HfTiSi4 (Amm2) (-1% uniaxial strain along [100]) was studied in MACE-MPA-0 (machine-learned potential), where its energy relative to the unstrained cell equals 1.278 meV/atom and its uniaxial stress, positive in tension equals -2.685 GPa.
SiO2 (Fddd, #70) (+0.5% uniaxial strain along [100]) was studied in SevenNet-l3i5 (machine-learned potential), where its energy relative to the unstrained cell equals 0.137 meV/atom and its uniaxial stress, positive in tension equals 0.630 GPa.
GaCl2 (Pnna, #52) (+3% biaxial strain in the (001) plane) was studied in DFT-PBEsol, where its energy relative to the unstrained cell equals 2.901 meV/atom and its mean in-plane stress, positive in tension equals 0.449 GPa.
Within DFT-PBEsol, NbAgO3 (P4/mbm, #127) (-1% biaxial strain in the (001) plane) is found to have an energy relative to the unstrained cell of 2.993 meV/atom and a mean in-plane stress, positive in tension of -3.672 GPa.
ordered Ge0.75Si0.25 (P63mc, #186) (-2.4% biaxial strain in the (0001) plane, other dimensions held) was studied in MACE-MPA-0 (machine-learned potential), where its energy relative to the unstrained cell equals 16.38 meV/atom and its mean in-plane stress, positive in tension equals -5.149 GPa.
Within PET-MAD-S 1.6 (machine-learned potential), PbSn4Se5 (I4/mmm) (+1.6% biaxial strain in the (001) plane, other dimensions held) is found to have an energy relative to the unstrained cell of 5.521 meV/atom and a mean in-plane stress, positive in tension of 1.892 GPa.
Within DFT-PBE, Li2TaNbO6 (Amm2) (+4.5% biaxial strain in the (100) plane) is found to have an energy relative to the unstrained cell of 16.41 meV/atom and a mean in-plane stress, positive in tension of 4.008 GPa.
BiTe (R-3m) (+2.25% biaxial strain in the (0001) plane, other dimensions held) was studied in DFT-PBEsol (remark: doubtful), where its energy relative to the unstrained cell equals 12.68 meV/atom.